formula & system & theory & remark & nuclear quadrupole coupling constant C_Q of ¹⁷O [MHz] \\
\hline
In-Ga-Zn oxide (amorphous, 3:1:1 metal atomic ratio) & O atom (bonded to 4 In; 2.93 Å from the defect) at interstitial H (charge -1; as H on metal; nearest metals Zn at 1.9 Å, In at 1.9 Å, In at 2.1 Å, In at 3.1 Å and In at 3.2 Å) & LAK on r2SCAN geometries & such values missed their lab check; a learned potential made the glass; usually not the lowest form at this charge; includes a lasting rearrangement of the glass & 2.07 \\